ordered Si$_{0.5}$Ge$_{0.5}$ (#187), (0001) facet, 12.9 Å film, hydrogen-capped
functional: r²SCAN
z$_{max}$ − z$_{min}$ of the non-H nuclei in the slab: 10.39 Å
shortest distance between non-H atoms: 2.365 Å

ordered Ge$_{0.25}$Si$_{0.75}$ (#31), (100) facet, 11.6 Å film, hydrogen-capped
functional: GGA-PBEsol
z$_{max}$ − z$_{min}$ of the non-H nuclei in the slab: 9.703 Å
shortest distance between non-H atoms: 2.340 Å

Ge (germanium), (001) facet, 5.7 Å film, hydrogen-capped
functional: GGA-PBEsol
z$_{max}$ − z$_{min}$ of the non-H nuclei in the slab: 4.172 Å
shortest distance between non-H atoms: 2.439 Å

alpha-elemental tin (#227), (111) facet, 11.5 Å film, hydrogen-capped
functional: GGA-PBE
z$_{max}$ − z$_{min}$ of the non-H nuclei in the slab: 8.487 Å
shortest distance between non-H atoms: 2.863 Å

Si (elemental silicon), (110) facet, 9.6 Å film, hydrogen-capped
functional: GGA-PBEsol
z$_{max}$ − z$_{min}$ of the non-H nuclei in the slab: 7.652 Å
shortest distance between non-H atoms: 2.343 Å

C (Fd-3m), (111) surface, 4.1 Å film, hydrogen-capped
functional: GGA-PBEsol
z$_{max}$ − z$_{min}$ of the non-H nuclei in the slab: 2.523 Å
shortest distance between non-H atoms: 1.531 Å

ordered Sn$_{0.5}$Ge$_{0.5}$ (#186), (10-10) facet, 3.7 Å film, hydrogen-capped
functional: DFT-LDA
z$_{max}$ − z$_{min}$ of the non-H nuclei in the slab: 1.176 Å
shortest distance between non-H atoms: 2.590 Å

SiGe3 (R3m), (11-20) surface, 4.0 Å film, hydrogen-capped
functional: GGA-PBE
z$_{max}$ − z$_{min}$ of the non-H nuclei in the slab: 1.977 Å
shortest distance between non-H atoms: 2.404 Å

2H-SiC (P63mc), (11-20) surface, 7.7 Å film, hydrogen-capped
functional: r²SCAN
z$_{max}$ − z$_{min}$ of the non-H nuclei in the slab: 6.112 Å
shortest distance between non-H atoms: 1.865 Å

GeSi2 (P3m1), (11-20) surface, 5.9 Å film, hydrogen-capped
functional: GGA-PBE
z$_{max}$ − z$_{min}$ of the non-H nuclei in the slab: 3.921 Å
shortest distance between non-H atoms: 2.355 Å